First-principles data

According to DFT (LDA), Ga3AlN3As (P3m1) has a density of electronic states g(E) within roughly 0.2 eV on either side of the Fermi level of 0.136 states/eV per atom.
According to N12, PtCu3 (C2/m) has a density of electronic states g(E) within roughly 0.2 eV on either side of the Fermi level of 0.325 states/eV per atom and an average vF of 7.369 10⁵ m/s.
According to WC, CdO (Fm-3m) (+2.4% biaxial strain in the (001) plane) has a density of electronic states g(E) within roughly 0.2 eV on either side of the Fermi level of 0.175 states/eV per atom and an average vF of 2.365 10⁵ m/s.
At the DFT (r2SCAN) level, lanthanum iridium antimonide (LaIrSb) (P6_3/mmc) (at the lattice parameters of LaNiSb) shows a density of electronic states g(E) within roughly 0.2 eV on either side of the Fermi level of 0.928 states/eV per atom, an intraband plasma frequency ωp (isotropic average) of 4.360 eV, a basal-plane Drude plasma energy ħω_p of 4.722 eV, a Drude ħω_p (c-axis component) of 3.526 eV, a ⟨ρλ⟩ (orientational average) of 11.66 10⁻¹⁶ Ω m² and an in-plane ρλ product of 10.78 10⁻¹⁶ Ω m².
According to WC, palladium telluride (Pd7Te) (Fm-3m) has a density of electronic states g(E) within roughly 0.2 eV on either side of the Fermi level of 1.300 states/eV per atom.
According to optB88-vdW, tungsten aluminum carbide (WAlC2) (P3m1) has a density of electronic states g(E) within roughly 0.2 eV on either side of the Fermi level of 0.467 states/eV per atom and an average vF of 3.011 10⁵ m/s.
At the MS0 level, intermetallic TaMn4Os (F-43m) shows a density of electronic states g(E) within roughly 0.2 eV on either side of the Fermi level of 0.774 states/eV per atom.
According to hybrid DFT (HSE06), tungsten titanium oxide (WTiO4) (Imm2) has a density of electronic states g(E) within roughly 0.2 eV on either side of the Fermi level of 0.211 states/eV per atom.